Computed values

HSE06 run on monoclinic NaLiAs2Se4 (Cm, no. 8), uniaxial strain ε = +1% along [010] finished: calculated band-gap energy = 0.87 eV
HSE06 run on HfTi3O8 (C222), +2.25% uniaxial strain along [100], other dimensions held finished: calculated band-gap energy = 3.68 eV
PBE+U run on BaSrTi2O6 (P4mm) finished: calculated band-gap energy = 2.15 eV [measured: Ba0.5Sr0.5TiO3 (alloy, Pm-3m): optical gap = 3.2 eV (film, spin-coated at 8000 rpm on Si(100), annealed 850 C, reflectance Tauc plot)]
PBEsol run on MgGeZn2O4 (P-42m) finished: calculated band-gap energy = 1.03 eV
PBE0@PBE run on monoclinic Al2Se3 (Cc, no. 9) finished: calculated band-gap energy = 3.56 eV [measured: band gap = 3.1 eV (α, monoclinic)]
PBE run on LaScAl2O6 (P-3m1), +0.5% biaxial strain in the (10-10) plane finished: calculated band-gap energy = 3.49 eV
PBE0@PBE run on orthorhombic ordered Ge0.25Si0.75 (Imm2, no. 44), +1.5% (010) biaxial strain finished: calculated band-gap energy = 1.46 eV
PBEsol run on monoclinic NaLaZn2Cd2P4 (Pm, no. 6), uniaxial strain ε = +3% along [010] finished: calculated band-gap energy = 0.54 eV
HSE06@PBE run on trigonal ordered WS1.5Se0.5 (P-3m1, no. 164) finished: calculated band-gap energy = 1.09 eV
TPSS run on bcc Ta, +1.5% (110) biaxial strain finished: calculated band-gap energy = 0.00 eV [measured: unstrained Ta (Im-3m): band gap = 0 eV (a metal, no gap)]
r2SCAN+rVV10 run on monoclinic VPtS2Se2 (C2/m, no. 12), uniaxial strain ε = +3% along [001] finished: calculated band-gap energy = 0.00 eV
PBEsol run on alpha-LiGaO2, uniaxial strain ε = +1.2% along [11-20] finished: calculated band-gap energy = 3.88 eV [measured: unstrained LiGaO2 (Pna21): band gap = 5.2 eV]